DFT results

Fe2PtNi (space group Pmmm), (110) surface, 4.2 Å film / DFT-PBEsol (remark: doubtful) / density of states within about 0.2 eV of the Fermi level: 1.220 states/eV per atom
ε-Ag3Sn (space group Pmmn) / WC / density of states within about 0.2 eV of the Fermi level: 0.278 states/eV per atom
TaNb₂C₃(001) slab (space group I4/mmm, no. 139), 6.7 Å film / DFT (LDA) / density of states within about 0.2 eV of the Fermi level: 0.398 states/eV per atom
Janus PtSSe (space group P3m1, no. 156), 2D form, 4 layers / DFT-PBE (remark: doubtful) / density of states within about 0.2 eV of the Fermi level: 0.143 states/eV per atom
zinc-blende tantalum carbide(110) slab, 5.0 Å film / DFT-r2SCAN (remark: doubtful) / density of states within about 0.2 eV of the Fermi level: 0.263 states/eV per atom
1H-CaAlSi (space group P-6m2) / DFT-PBE / density of states within about 0.2 eV of the Fermi level: 0.349 states/eV per atom / mean Fermi velocity: 6.524 10⁵ m/s
tetragonal tungsten disilicide(001) slab (space group I4/mmm, no. 139), 15.6 Å film / AM05 / density of states within about 0.2 eV of the Fermi level: 0.362 states/eV per atom
gallium (Ga) (space group Cmce, no. 64), (010) face, 15.3 Å film / r²SCAN+D3(BJ) / density of states within about 0.2 eV of the Fermi level: 0.464 states/eV per atom
CuBi (space group P6₃/mmc, no. 194) / PBE+D3 / density of states within about 0.2 eV of the Fermi level: 0.410 states/eV per atom / mean Fermi velocity: 8.684 10⁵ m/s
SnCuO₂ (space group P4mm, no. 99) / DFT (LDA) (remark: doubtful: it relaxed to a cell whose proportions differ from the given one's by over 8%) / density of states within about 0.2 eV of the Fermi level: 0.469 states/eV per atom / mean Fermi velocity: 3.330 10⁵ m/s
niobium disulfide (NbS₂) (space group P4₂/mnm, no. 136), (001) face, 4.9 Å film / vdW-DF-C09 / density of states within about 0.2 eV of the Fermi level: 0.471 states/eV per atom
IrCoGeSi (space group P21), (100) surface, 13.8 Å film / DFT-PBEsol / density of states within about 0.2 eV of the Fermi level: 0.656 states/eV per atom
face-centered cubic gold(110) slab, 10.1 Å film / r²SCAN+SOC / density of states within about 0.2 eV of the Fermi level: 0.317 states/eV per atom
PtAu(101̄0) slab (space group R3̄m, no. 166), 4.9 Å film / DFT-PBEsol / density of states within about 0.2 eV of the Fermi level: 0.996 states/eV per atom
Ti₃Pb(0001) slab (space group P6₃/mmc, no. 194), 7.1 Å film / DFT-r2SCAN / density of states within about 0.2 eV of the Fermi level: 1.686 states/eV per atom
Cu3Au-type VPt₃(111) slab, 4.5 Å film / DFT-PBE / density of states within about 0.2 eV of the Fermi level: 0.994 states/eV per atom / spin polarisation near the Fermi level: 16.75 % / largest spin moment on one atom: 0.189 μB
Co₂NiSi₆(100) slab (space group I4/mmm, no. 139), 3.8 Å film / DFT-PBE / density of states within about 0.2 eV of the Fermi level: 0.523 states/eV per atom
TaNbW₃(110) slab (space group I4mm, no. 107), 6.8 Å film / DFT-PBEsol / density of states within about 0.2 eV of the Fermi level: 1.060 states/eV per atom
Ge2SiC (space group P3m1), (11-20) surface, 5.4 Å film / PBE+D3(BJ) / density of states within about 0.2 eV of the Fermi level: 0.597 states/eV per atom
Ru, (0001) film, about 9 Å thick / DFT-r2SCAN / density of states within about 0.2 eV of the Fermi level: 1.225 states/eV per atom
PtPdGeSi(100) slab (space group Pmn2₁, no. 31), 7.2 Å film / DFT-PBEsol / density of states within about 0.2 eV of the Fermi level: 0.392 states/eV per atom
TaAl (space group R-3m), (10-10) surface, 4.2 Å film / DFT-PBE / density of states within about 0.2 eV of the Fermi level: 0.763 states/eV per atom
VSi(010) slab (space group Amm2, no. 38), 7.5 Å film / DFT-PBE / density of states within about 0.2 eV of the Fermi level: 0.704 states/eV per atom
strontium digermanide (SrGe₂), (112̄0)-oriented film, about 8 Å thick, with La for the outermost Sr / DFT-PBE / density of states within about 0.2 eV of the Fermi level: 0.556 states/eV per atom
iron selenide (FeSe) (space group P4/nmm, no. 129), 2D form, 3 layers / DFT-PBE (remark: doubtful) / density of states within about 0.2 eV of the Fermi level: 0.745 states/eV per atom
Cu₃Sn (space group P6₃/mmc, no. 194) / DFT-PBEsol / density of states within about 0.2 eV of the Fermi level: 0.269 states/eV per atom
Ni₂Cu(100) slab (space group I4/mmm, no. 139), 6.2 Å film / DFT-PBE / density of states within about 0.2 eV of the Fermi level: 1.378 states/eV per atom / spin polarisation near the Fermi level: -69.95 % / largest spin moment on one atom: 0.646 μB
PdAuSn8 (space group C222), (010) surface, 17.4 Å film / DFT-PBE (remark: doubtful) / density of states within about 0.2 eV of the Fermi level: 0.434 states/eV per atom
Zr₄CN(010) slab (space group Cmmm, no. 65), 7.7 Å film / optB86b-vdW / density of states within about 0.2 eV of the Fermi level: 0.841 states/eV per atom
Ba₄Sr(100) slab (space group I4/m, no. 87), 16.2 Å film / DFT-PBEsol / density of states within about 0.2 eV of the Fermi level: 1.288 states/eV per atom
nickel monosilicide (NiSi) (space group Pmmn, no. 59), (100) face, 9.0 Å film / PW91 / density of states within about 0.2 eV of the Fermi level: 0.394 states/eV per atom
Na₂AgSn(101̄0) slab (space group P6₃/mmc, no. 194), 4.2 Å film / WC (remark: doubtful) / density of states within about 0.2 eV of the Fermi level: 0.395 states/eV per atom